Calculated properties

Crystal  Theory  Remark  Energy change of the surface reaction, each species adsorbed on its own [eV]
MoOBr* dissociation to MoBr* + O* at the (110) surface of molybdenum  RPBE//rev-vdW-DF2  this method puts whole depositions too far uphill  -0.11
N–Si bond scission of SiN* to N* + Si* over Ru(0001)  RPBE//rev-vdW-DF2  not checked against measurements  -0.52